Simulation summary

crystal; symmetry; system; method; remark; result
KLiMnO2; C2/m; ferromagnetic order; GGA-PBEsol; -; largest local spin magnetic moment μ_spin 3.923 μB
CdNiO2; Pmmm; on the lattice of MgNiO2; HSE; -; largest local spin magnetic moment μ_spin 1.687 μB
LaCrS3; R-3; -; LDA; doubtful: the result may have an error that comes from the set-up or the analysis; largest local spin magnetic moment μ_spin 2.508 μB
VSnPtS6; Cm; -; HSE06+D3(BJ); -; largest local spin magnetic moment μ_spin 1.132 μB
ScAgCu2F8; I-4; +3.6% (001) biaxial strain; HSE; -; "largest local spin magnetic moment μ_spin 0.846 μB; E_strained − E_unstrained 14.23 meV per atom; average in-plane stress (tensile positive) 5.005 GPa"
Ag2MnSiSe4; I-4; -; PBEsol+U; -; largest local spin magnetic moment μ_spin 4.508 μB
Mg2Mn2S3Te; R3m; at the lattice parameters of Mg2Hg2S3Te; GGA-PBEsol; -; largest local spin magnetic moment μ_spin 4.379 μB
beta-O; R-3m; +1% biaxial strain in the (0001) plane; HSEsol; -; largest local spin magnetic moment μ_spin 0.830 μB